monoclinic ZrO2(-111) hydroxylated to 4.5 bridged OH groups/nm², C atom (in C7H12NOZr; bonded to 3 H and N; one of 2 alike) of the adsorbed product of the step O-Zr(C5H5)(NMe2)2* + H2O → O-Zr(C5H5)(NMe2)(OH)* + HNMe2 (earlier: ZrCp(NMe2)3 binds at O-H and loses NMe2 as HNMe2), coverage 0.75 per nm²
functional: r2SCAN ΔSCF on r2SCAN+rVV10 geometries
remark: not checked against measurements; the product may have lower forms
initial-state part of the C 1s shift (relative to C bonded to 3 H and N in gaseous ZrCp(NMe2)3): 0.42 eV

α-cristobalite SiO2(101) with 4.9 single silanols per nm², after adding 2.5 HF per nm², one impact of a neutral 25 eV Ar atom, incident along the normal, on a line that passes 1.30 Å from O 1.1 Å below the top and 0.26 Å from Si 2.1 Å below the top, slab at 0 K, depths below the host's highest atom, negative above it
functional: r2SCAN molecular dynamics
remark: one trajectory, not a mean
depth of the impinging particle after 1.2 fs of simulation time: -3.53 Å
depth of the impinging particle after 7.1 fs of simulation time: -2.88 Å
depth of the impinging particle after 13 fs of simulation time: -2.23 Å
depth of the impinging particle after 18.9 fs of simulation time: -1.58 Å
depth of the impinging particle after 24.9 fs of simulation time: -0.94 Å
depth of the impinging particle after 30.9 fs of simulation time: -0.31 Å

MoF5···(CH3)2NNH2 reactant complex on the gas-phase protonolysis pathway to Mo(CH3N(CH3)NH)F4 + HF, doublet
functional: ωB97X-D3(BJ)
H–F separation for the bond created by the reaction: 2.20 Å
Mayer bond order (MBO) of the H–F bond created during the reaction: 0.00

Mo(100) with one Mo atom 4.6 Å below the surface replaced by Sc
functional: RPBE on rescaled rev-vdW-DF2 geometries
remark: the same calculation in rev-vdW-DF2 missed its lab check on pure metals
substitution energy of Sc for Mo relative to bulk Sc and bulk Mo: 0.49 eV